Computed values

formula & space group & case & theory & remark & result \\
\hline
a-SiO$_2$ surface at a coverage of 4.1 OH/nm² & - & band of the Si-O stretch of O bonded to Hf and Si (mixed with the bend of OH bonded to Si; motion of the slab's own bonds; the lower in wavenumber of 2 such; 2 modes per cell) at the reacting site after the step O-H* + O-Hf(NEtMe)3* → (O)2Hf(NEtMe)2* + HNEtMe (earlier: Hf(NEtMe)4 binds at O-H and loses NEtMe as HNEtMe), in-plane cell area of 1.5 nm² & PBEsol & such values missed their lab check in r2SCAN+rVV10; one small patch, and a learned potential made the glass; the product may have lower forms & mean harmonic wavenumber weighted by IR intensity 937 1/cm \\
HfO2 & Pca21 & Si on Hf's site next to interstitial O, charge -1, spin 1/2, about C1 symmetry & PBEsol on HSE06 geometries & this charge is never the stable one; the electron may be partly the host's own & total spin population on the Hf atoms -0.01 electrons; total spin population on the O atoms 1.01 electrons; total spin population on the Si atoms 0.00 electrons \\
reaction CH$_3$CH$_2$OH* → CH$_3$CHOH* + H* on Ru(0001) precovered with 1.3 hfac per nm² & - & 1.59 nm² cell, hfac: hexafluoroacetylacetonate & harmonic transition-state theory on RPBE//rev-vdW-DF2 & - & base-10 logarithm of the forward reaction rate constant in s⁻¹ at 200 °C 2.9; base-10 logarithm of the forward reaction rate constant in s⁻¹ at 300 °C 4.6; base-10 logarithm of the forward reaction rate constant in s⁻¹ at 400 °C 5.8; base-10 logarithm of the per-site reverse rate constant in s⁻¹ at 300 °C and unit coverages 7.0 \\
the reaction CCOH* → CCO* + H* on Ir(100) & - & - & rev-vdW-DF2 & not checked against measurements & reaction energy for separately adsorbed reactants and products -0.44 eV \\